| Crystal | Space group | Functional | Remark | Electron effective mass [mₑ] |
|---|---|---|---|---|
| Be2Si2BiSb3 | No. 5 | SCAN+rVV10 | - | 0.30 |
| LiYAuAl | No. 216 | PBEsol | doubtful: the gap is so narrow that the bands may be inverted | 0.54 |
| In3Ga4P7 | R3m | r²SCAN | - | 0.11 |
| Ti4Pd3PtGe4 | No. 215 | PBEsol | - | 1.01 |
| Be2MgCdSe4 | I-4 | PBEsol | - | 0.19 |
| Ba4Hf3PbO12 | No. 123 | PBEsol | - | 0.48 |
| SrSnSO6 | No. 149 | r²SCAN | - | 0.44 |
| Sr2Y2AgAuSe6 | No. 38 | HISS | - | 0.68 |
| BaMg2SbBi | P3m1 | TM | - | 0.32 |
| Sr2LaTaO6 | No. 12 | r²SCAN | - | 0.80 |
| Lu4N2O3 | No. 12 | r2SCAN+D3(BJ)-ATM | - | 0.78 |
| Sn2TiS2Se4 | P-3m1 | MS0 | - | 0.67 |
| Co2P2SeS | No. 4 | r2SCAN+rVV10 | doubtful | 3.57 |
| Nb2RuNiSn2 | I-42d | PBEsol | doubtful: the gap is so narrow that the bands may be inverted | 0.69 |
| LiRhSe2 | No. 164 | r²SCAN | doubtful | 0.53 |
| SrSn3O4 | No. 190 | r²SCAN | - | 0.62 |
| CsAgZnTe2 | I-4m2 | mBEEF | - | 0.24 |
| Ba2GeSe4 | No. 40 | r²SCAN | - | 0.51 |
| SrLiBi | No. 194 | LDA | - | 0.34 |
| BeGa2SiN4 | No. 121 | LMBJ | - | 0.35 |
| Mg2AgGaS4 | No. 121 | PBEsol | - | 0.21 |
| CsRb3Br3I | Amm2 | r2SCAN+D3(BJ)-ATM | - | 0.38 |
| HfZrRh2As2 | No. 115 | PBEsol | - | 0.43 |
| Cd5STe3Se | No. 1 | PBEsol | - | 0.06 |
| Ba2PbF6 | No. 71 | r²SCAN | - | 0.93 |
| Cd3Zn2Se2Te3 | R3m | r2SCAN+D3(BJ) | - | 0.10 |
| Ca3ZnO4 | No. 6 | BLYP | - | 0.38 |
| In2S2Te | No. 109 | PBEsol | - | 0.21 |
| SnGe5Se5Te | No. 156 | WC | doubtful: the gap is so narrow that the bands may be inverted | 0.41 |
| Mg4Sn3GeP8 | No. 1 | LDA | doubtful | 0.15 |
| aluminum thiophosphate | No. 82 | rSCAN | - | 0.84 |
| KRbLaYTe2S2 | No. 10 | r2SCAN+rVV10 | doubtful | 0.47 |